Computed values

Ir(CH2CHCH2)3* dissociation to Ir(CH2CHCH2)2(CH2CHCH)* + H* on O/Ir(111) with 7.4 O atoms/nm², cell cross-section 1.61 nm^2 by optB88-vdW//rev-vdW-DF2 (remark: the same calculation in rev-vdW-DF2 missed its lab check on clean surfaces' barriers; the barrier may be too low, as DFT didn't follow the whole path; any barrier to entering the layer is left out) -> transition-state level on the energy profile, with the gas-phase reactant as zero -0.47 eV
aqueous conversion of [Sn(C2H9N2)(OH)(H2O)3]²⁺ (roughly square pyramidal, singlet, ligand bound by 1 amine N, protonated at amine N) to [Sn(C2H9N2)(OH)(H2O)2]²⁺ (seesaw, singlet, ligand bound by 1 amine N, protonated at amine N), balanced by liquid water; ligand, in any protonation state: ethylenediamine by PBE0-D3(BJ)/SMD//B3LYP-D4 with no outer waters (remark: not checked against measurements) -> standard free energy change ΔG° at 25 °C -8.8 kJ mol⁻¹
gaseous IrCl2(OH), name: dichloro(hydroxo)iridium by G0W0@ωB97X-D3(BJ)//ωB97X-D3(BJ) (remark: not checked against measurements; a ground state's spin is unsure) -> BE of occupied level 7 (levels counted from the highest, degeneracies grouped) 13.3 eV, BE of occupied level 8 (levels counted from the highest, degeneracies grouped) 14.5 eV, BE of occupied level 9 (levels counted from the highest, degeneracies grouped) 14.9 eV, BE of occupied level 10 (levels counted from the highest, degeneracies grouped) 15.1 eV, BE of occupied level 11 (levels counted from the highest, degeneracies grouped) 18.6 eV, BE of occupied level 12 (levels counted from the highest, degeneracies grouped) 25.3 eV
near-interface Si vacancy in Si2N2O/Si(001), 3.5 Å on the silicon side of interface no. 1 by HISS (remark: one site in one model; one charge is only metastable; the same calculation in HSE06 missed its lab check) -> energy of the -2/-3 charge transition level above the valence-band maximum of silicon 1.99 eV
rutile SnO2 [P42/mnm], Cr on Sn's site, net spin 2 μB at charge +2 and 1 μB at charge +1 by DD-r2SCAN (remark: the spin is unsure) -> ΔQ (+2/+1) 3.48 amu^½ Å, largest atomic displacement between the +2 and +1 charge states 0.20 Å
amorphous InZnO_x (In/Zn = 1/5), O atom (bonded to 1 In and 3 Zn; 3.98 Å from the defect) at interstitial H (charge -1; as H on metal; nearest metals Zn at 1.6 Å, Zn at 1.8 Å, Zn at 2.2 Å, Zn at 3.3 Å and Zn at 3.3 Å) by LAK on r2SCAN geometries (remark: such values missed their lab check; a learned potential made the glass; usually not the lowest form at this charge; includes a lasting rearrangement of the glass) -> oxygen-17 quadrupolar coupling C_Q -1.88 MHz
glassy As2Se3, reaction As-Se + HF → As-F + H-Se of one molecule with one As-Se bond, typical-bond average, N = 3 by rev-vdW-DF2 on r2SCAN+rVV10 geometries (remark: the same calculation in r2SCAN+rVV10 missed its lab check on reaction energies; a learned potential made the glass) -> reaction energy ΔE referenced to the isolated molecule and the bare glass, negative if favorable 0.42 eV
monoclinic ZrO2 [P21/c], La on Zr's site next to a vacancy of O, charge 0, spin 1/2, on the O site with 3 Zr at a mean 2.09 Å, about C1 symmetry, nucleus: Zr with 6 O at 2.03 to 2.28 Å, with the most spin by r2SCAN on HSE06 geometries -> Voronoi atomic spin population ρ 0.247 electrons
Cl-covered Ge(001)-2×1, reaction SiH3(g) + Cl* → SiH3Cl(g) (abstraction by a radical) at a surface Sn atom next to Ge, periodic surface cell, 2.56 nm² by RPBE//r2SCAN+rVV10 (remark: not checked against measurements) -> reaction energy ΔE, separated reactants → separated products -1.45 eV, pre-desorption reaction energy, from separated reactants to adsorbed products -1.38 eV, energy of desorption of the gaseous product -0.07 eV
O diffusion along the coincidence interface of Cu(111) with Ta-terminated trigonal Ta2N(0001), 13:9 coincidence cell, rotation angle 13.9°, Ta2N strained by -1.2% and -1.2% by RPBE (remark: the same calculation in r2SCAN missed its lab check; an idealized interface) -> barrier to interstitial diffusion of O along [-101] 1.37 eV, barrier to interstitial diffusion of O along [1-21] 1.37 eV
non-crystalline SiOCN with 11 atom % H (represented by Si40O40N18C10H14), reaction Si-N + HBr → Si-Br + H-N of one molecule with one Si-N bond, for a single 1.69 Å bond selected for its low transition-state energy, attacked Si coordinated by 2 O and 2 N, leaving N by 1 H and 2 Si at 117° and 135° to that bond by rev-vdW-DF2 on r2SCAN+rVV10 geometries (remark: not checked against measurements; the glass is a bond-switching model) -> initial-state energy (molecule next to the bond) referenced to the free gas and the bare glass -0.46 eV
MgO [Fm-3m], Zr on Mg's site, charge +1, spin 1/2, about D4h symmetry, nucleus: Zr with 6 O at 2.10 to 2.18 Å, part of the defect and with the most spin by r2SCAN on HSE06 geometries (remark: not checked against measurements) -> ⁹¹Zr quadrupole coupling constant C_Q -15.0 MHz
single interstitial Y atom in a-Ru37Ta37N26, inserted into the largest voids, then relaxed, average over sites by DFT-r2SCAN (remark: a learned potential made the glass) -> Bader charge of Y at its equilibrium site 1.81 e, atoms-in-molecules (AIM) volume of Y at its stable site 12.9 Å³, on-site magnetic moment of yttrium in its relaxed configuration 0 Bohr magnetons, relaxed NN distance around Y 2.26 Å
O3/diamond(100)-2×1 (bare, symmetric dimers), 0.99 intact molecules per nm² by rev-vdW-DF2//r2SCAN+rVV10 (remark: the same calculation in r2SCAN+rVV10 missed its lab check) -> E_ad (negative values indicate attraction to the surface) -4.62 eV
Ta2N [P-3m1], unsupported (10-10) film with a thickness of 0.44 nm, made, 5-layer slab, Ta-terminated on both sides, outermost Ta–Ta interlayer spacing 0.89 Å before relaxation by PBEsol on rescaled r2SCAN geometries (remark: not checked against measurements) -> energy ΔE above the bulk crystal at T = 0 K with Ta metal as the reservoir for atoms in excess of stoichiometry 1.099 eV atom⁻¹, surface energy per nominal area at 0 K (excess atoms referenced to Ta metal) 2.95 J/m²
ZrN [Fm-3m], Br migration by the interstitial mechanism, at rest Br takes a site of N and pushes that atom out, under 1 bar each of HBr and H2, as if the solution stayed dilute and no compound formed by RPBE + harmonic transition-state theory on rescaled r2SCAN geometries and vibrations (remark: not checked against measurements; the small cell strains the interstitial, raising its energy; the small cell strains the saddle, raising its energy) -> log₁₀[Φ/(atoms m⁻¹ s⁻¹)] at 100 °C -144.8, log₁₀[Φ/(atoms m⁻¹ s⁻¹)] at 400 °C -72.9, log₁₀[Φ/(atoms m⁻¹ s⁻¹)] at 800 °C -39.4
diamond-cubic Ge [Fd-3m], C_{Ge}-C_{Ge}, net magnetization 0 μB (q = -2), 1 μB (q = -3), metastable geometry for q = -2 by DD-r2SCAN (remark: the pair isn't bound at some charges) -> triple acceptor level (−2/−3) above E_v 0.56 eV, triple acceptor level (−2/−3) below E_c 0.14 eV
N diffusion in the Σ9 symmetric tilt grain boundary of fcc Rh with (221) boundary plane and [1-10] tilt axis by DFT-PBEsol (remark: the same calculation in r2SCAN missed its lab check) -> substitutional nitrogen energy relative to the most stable nitrogen state there 1.25 eV, energy of the N interstitial relative to the lowest-energy N configuration there 0.00 eV
Ta [Im-3m], randomly placed Sn atoms on Ta sites, 3.0 per 100 lattice sites by DFT-PBEsol -> density of states at the Fermi level 1.2 states/(eV atom)
outward B diffusion at CoSi2(110) (Co/Si termination), absorbed B (up to 2.15 Å deep) to adsorbed, each in its lowest-energy site, 1.2 atoms/nm² by rev-vdW-DF2 + harmonic transition-state theory (remark: not checked against measurements; a host atom moved far off its site) -> log₁₀[k(200 °C)/s⁻¹] 8.8, log₁₀[k(300 °C)/s⁻¹] 9.5, log₁₀[k(400 °C)/s⁻¹] 10.0
clean W(110), band of the bend of NH bonded to C and two W (mixed with the bend of CH bonded to two C and W; the higher in wavenumber of 2 such; 2 modes per cell) at the reacting site after the step aniline → NHPh* + H* (aniline dissociates at a bond to H), supercell cross-section 1.1 nm² by rev-vdW-DF2 (remark: not checked against measurements; the product may have lower forms) -> infrared intensity per cell for polarization perpendicular to the surface 3.0 km/mol
H2O2/HCl-mediated oxidation of the Ge-Ge bond of GeH2(OH)-GeH3 (cluster model for Ge) in water, extra explicit H2O: 3, etchant: 1 M and preassociated, oxidation: multistep by r2SCAN-D4/SMD//B3LYP-D4 (remark: this method missed its lab check; no saddle was found, so a constrained structure stands in for it) -> Gibbs energy of activation Δ‡G for TS1 measured from the isolated reactants (formation of the Ge-O bond, 25 °C) 29.8 kJ mol⁻¹
fluorinated Al2O3(0001) (α phase) with 5.1 terminal and 5.1 bridging F atoms/nm², recoil ejection of Al from the surface, kick along the outward normal to Al, 5 Al-O and 1 Al-F bonds to the surface, 3.24 Å below the highest atom, 1.37 nm² cell at 0 K, one trajectory at 24.94 eV recoil by r2SCAN molecular dynamics -> m(Al) within the atomic spheres at t = 4.1 fs 0.00 Bohr magnetons, m(Al) within the atomic spheres at t = 8.49 fs 0.00 Bohr magnetons, m(Al) within the atomic spheres at t = 12.35 fs 0.00 Bohr magnetons, m(Al) within the atomic spheres at t = 17.22 fs 0.00 Bohr magnetons, m(Al) within the atomic spheres at t = 21.62 fs 0.00 Bohr magnetons, m(Al) within the atomic spheres at t = 27.46 fs 0.31 Bohr magnetons
Sb-doped 2H-WSe2 (P63/mmc) with 2.08% of Se sites substituted (6.7×10²⁰ cm⁻³), bulk layered compound, periodic impurities in the neutral charge state, lattice vectors from r2SCAN+rVV10 before doping, SOC off by HSE06 on r2SCAN+rVV10 geometries (remark: not checked against measurements) -> E_C at 0.25 of K→H minus E_CBM (undoped host) 0.256 eV, doped-minus-undoped energy of the conduction valley at 0.25 of the way from K to H relative to the conduction band edge 0.018 eV, E_v − E_v,K (undoped host) 0.190 eV, Δ(E_VBM − E_K) of the valence valley at K on doping -0.067 eV
a-In–Ga–Zn–O with cation ratio In:Ga:Zn = 1:4:1, O atom (neighbours Ga at 1.87 Å (which has 4 O), Zn at 1.97 Å (4 O), Zn at 2.08 Å (4 O), Ga at 2.10 Å (5 O); 2.49 Å from the defect) at interstitial H (charge -1; as H on metal; nearest metals Ga at 1.7 Å, Zn at 1.8 Å, Ga at 2.8 Å, Ga at 3.0 Å and Ga at 3.1 Å) by HSE06 ΔSCF on r2SCAN geometries (remark: not checked against measurements; a learned potential made the glass; usually not the lowest form at this charge; without the cell's charged background, about 0.2 eV higher per unit of positive charge) -> O 1s chemical shift in binding energy, referenced to the average of all O sites in the defect-free film -0.22 eV
gas-phase dissociative ionization e⁻ + Cu(nacnac)(SMe2) → Cu(nacnac)⁺ + Me2S + 2 e⁻, nacnac: N,N'-dimethyl-2,4-pentanediiminato by r2SCAN-D4//ωB97X-D3(BJ) (remark: not checked against measurements) -> reaction threshold energy from thermochemistry at 0 K 7.82 eV
W adatom on a free-standing 1T-TiS2 monolayer containing a single top-layer S vacancy by RPBE on r2SCAN+rVV10 geometries (remark: the same calculation in r2SCAN+rVV10 missed its lab check; a lower path may be missing) -> energy relative to an adatom on the pristine sheet at the transition state for passing through 1.32 eV
the gas-phase protolysis Co(acac)2 + HN(CH3)2 → Co(N(CH3)2)(acac) + Hacac, Hacac: acetylacetone (enol), acac: acetylacetonate by ωB97X-D3(BJ) -> Δ_rS(298 K, 1 bar) 33.9 J/(mol K), change in zero-point energy on reaction -4.8 kJ mol⁻¹
HfO2 [Pca21], Al on Hf's site, net spin 2 μB at charge +1 and 1 μB at charge 0 by DFT-r2SCAN (remark: the same atoms are lower as another defect; one charge would lose its carrier to a band; from an extrapolated curve; such barriers missed their lab check, and real ones can be far lower) -> classical barrier to hole trapping by the defect in charge state 0, from configuration-coordinate curves 0.27 eV, Marcus barrier height for hole trapping at the defect with charge 0 0.29 eV
a-In–Ga–Zn–O with cation ratio In:Ga:Zn = 3:2:1, In atom (bonded to 5 O; to 6 O without the defect; 2.43 Å from the defect) at an O vacancy holding one H (charge -1; as H on metal; the missing O was bonded to 2 In, 1 Ga and 1 Zn; nearest metals Ga at 1.9 Å, Zn at 2.1 Å, In at 2.2 Å, In at 2.4 Å and In at 3.6 Å) by LAK on r2SCAN geometries (remark: such values missed their lab check, which had only other elements; a learned potential made the glass; it may ionize in a larger cell; metals trap two of the electrons, and in HSE06 such forms are almost never as stable as charge +1; the sign means little, as η is near 1) -> C_Q (e²qQ/h) of ¹¹⁵In 194 MHz
reaction 4 Al(CH3CH(CH2)CH3)3(g) + 9/2 [Cu(Me-amd)]2(g) → Cu9Al4(s) + 9 HMe-amd(g) + 12 CH3C(CH2)CH3(g) + 3/2 H2(g), HMe-amd: N,N'-dimethylacetamidine, Me-amd: N,N'-dimethylacetamidinate by rev-vdW-DF2 (remark: this method missed its lab check, putting depositions too far uphill) -> ΔE_rxn (electronic) -0.70 eV, Gibbs reaction energy at 200 °C, all gases at 1 bar each -12.86 eV, Gibbs reaction energy at 300 °C, all gases at 1 bar each -15.20 eV, Gibbs reaction energy at 400 °C, all gases at 1 bar each -17.53 eV
amorphous InGaO_x (In/Ga = 2/1), O atom (bonded to 3 In and 1 Ga; 2.67 Å from the defect) at an O vacancy (charge 0; the missing O was bonded to 4 In; nearest metals In at 1.8 Å, In at 1.9 Å, In at 2.4 Å, In at 2.5 Å and Ga at 3.5 Å) by DFT-r2SCAN (remark: not checked against measurements; a learned potential made the glass; with the core hole its sign may differ) -> initial-state O 1s core-level binding energy shift relative to the O average in the defect-free film 0.07 eV, O 1s binding energy shift in the initial-state approximation, relative to the same atom without the defect 0.17 eV